Simulation summary

Compound, Space group, Case, Theory, Remark, Result
ThMg2, Fd-3m, "substitutional K on the Th site (K_{Th}), site fraction 1/8", DFT (r2SCAN), -, substitution energy 1.29 eV
Ga3AlAs2Sb2, C2, -, DFT (r2SCAN), -, unit-cell edge length a 8.357 Å; unit-cell edge length b 11.82 Å; unit-cell edge length c 4.181 Å
IrRu(110) surface, I41/amd, 8.1 Å thick, DFT (r2SCAN), -, surface energy per unit area 3.14 J/m^2
IrRu2Sc3, -, "(10-10)-oriented slab, thickness ≈ 8 Å, indexed as {211} in the underlying cubic cell, Rh substituted for the outermost Ir", hybrid DFT (HSE06), -, N(E) within ~0.2 eV of E_F 0.357 states/eV per atom
Rh7In3, C2/m, "(100) surface, 13.7 Å film", r2SCAN+D3(BJ)+SOC, -, workfunction 4.66 eV
AgCo, P3m1, "substitutional Cu on the Ag site (Cu_{Ag}) (site 1 of 2), site fraction 1/18", DFT (PBEsol), -, substitution energy -0.16 eV
Al2Te5, C2/m, -, DFT (LDA), -, calculated band gap 0.85 eV
Cu9Ag2Ca, C2/m, "neutral O interstitial (O_{i}), 36-atom supercell, referenced to the pure elements", DFT (PBEsol), -, defect formation enthalpy ΔH_f -0.94 eV
NiPt5P, P4/mmm, "substitutional Zn on the Ni site (Zn_{Ni}), site fraction 1/4", DFT (PBEsol), "doubtful: the cells may be in different spin or electronic states, so their differences needn't come from the stated change", total spin moment per cell 1.396 Bohr magnetons
WVNb2C3, R3m, "neutral C vacancy (Vac_{C}) (site 3 of 3), 28-atom supercell, referenced to the pure elements", DFT (r2SCAN), -, defect formation enthalpy ΔH_f 2.75 eV
ZnN6, C2, "substitutional F on the N site (F_{N}) (site 4 of 8), doped with 8.33% fluorine", DFT (r2SCAN), -, total spin moment per cell 2 Bohr magnetons; largest atomic spin magnetic moment 0.618 Bohr magnetons
LiN3, R-3m, "(11-20) surface, 6.5 Å film", WC, -, EA 2.26 eV
SnAg, P63/mmc, -, WC, -, N(E) within ~0.4 eV of E_F 0.368 states/eV per atom
CuLaO3, R-3c, "substitutional Te on the Cu site (Te_{Cu}), site fraction 1/8", DFT (PBEsol), -, N(E) within ~0.4 eV of E_F 0.272 states/eV per atom
InAl7P8, P-3m1, -, DFT (PBEsol), -, cell volume per atom 16.5 Å³/atom
SrMnNiGe2, I-4m2, "(100) surface, 8.3 Å film", DFT (r2SCAN), -, surface energy per unit area 1.19 J/m^2